DFT results

BaAg3In2 [P6/mmm, No. 191] / r²SCAN / average volume of barium atoms by Bader partitioning 28.6 Å3 / average volume of silver atoms by Bader partitioning 24.6 Å3 / average volume of indium atoms by Bader partitioning 23.2 Å3